Calculated properties

## wurtzite aluminum nitride (space group P63mc), substitutional Cr impurity at the Al site (Cr_Al), charge -1, spin 2, about C3v symmetry, nucleus: N with 3 Al at 1.83 to 1.85 Å and 1 Cr at 2.07 Å, 2.07 Å from the atom with the most spin, mean of 3 alike
r²SCAN on HSE06 geometries results
remark: in a test radical the isotropic part was over 25% off the all-electron value
a_iso(¹⁴N): 0.32 MHz
¹⁴N anisotropic hyperfine constant b (A∥ = a + 2b): -0.40 MHz